DFT results

| Compound | Space group | Functional | Theoretical band-gap energy [eV] |
|---|---|---|---|
| TaMo3ReS10 | #8 | HSE12s | 0.5 |